Formula; Symmetry; Method; Result
TlInCl₄; P2/c, monoclinic; HSEsol; calculated band-gap energy 3.8 eV
GaTeBr; Pnnm, orthorhombic; HSE06; calculated band-gap energy 2.9 eV
ordered BaTe₀.₅Se₁.₅; P2₁, monoclinic; r2SCAN+rVV10; calculated band-gap energy 0.8 eV
Sr₂VO₃Cl; P4/nmm, tetragonal; r2SCAN+U+rVV10; "mass density 4.72 g/cm³; formation energy with respect to competing phases -8 meV atom⁻¹"
copper monotelluride; P4₂/mnm, tetragonal; r2SCAN+rVV10; "modulus of rigidity 31 GPa; Young's modulus of elasticity 80 GPa"
LiCoRhO₄; Imma, orthorhombic; r2SCAN; "mass density 5.56 g/cm³; formation energy with respect to competing phases 40 meV atom⁻¹; E_coh 4.67 eV/atom; density of states at the Fermi energy 0.59 per eV per atom"
CaMgBiI; P3̄m1, trigonal; r2SCAN+rVV10; "mass density 4.88 g/cm³; formation energy with respect to competing phases 13 meV atom⁻¹; E_coh 3.12 eV/atom"
Rb2GaTiCl6; C2/m; r2SCAN+U; total magnetic moment per atom 0.1 μB per atom
CsLuMnSe₃; Cmcm, orthorhombic; r2SCAN+rVV10; enthalpy of formation -1.7 eV/atom
(POBr₃)₂(Br₂); P1̄, triclinic; PBE+D3; mass density 3.20 g/cm³
Co₂TaTe₂; Pnma, orthorhombic; r2SCAN+rVV10; "mass density 9.41 g/cm³; formation energy with respect to competing phases 58 meV atom⁻¹; E_coh 4.92 eV/atom; density of states at the Fermi energy 0.42 per eV per atom"
CeNiSi₂; Cmcm, orthorhombic; PBE; total magnetic moment per atom 0.0 μB per atom
Na₂Pt₆Tl₅; P6/mmm, hexagonal; r2SCAN; volume per atom 20 Å^3/atom
Ru2P2O7; P-31m; r2SCAN; total magnetic moment per atom 0.0 μB per atom
Zr₅Ga₄; P6₃/mcm, hexagonal; r2SCAN; "mass density 6.99 g/cm³; formation energy with respect to competing phases 51 meV atom⁻¹; E_coh 5.04 eV/atom; density of states at the Fermi energy 0.95 per eV per atom"
NiScF6; R-3; r2SCAN+U; total magnetic moment per atom 0.0 μB per atom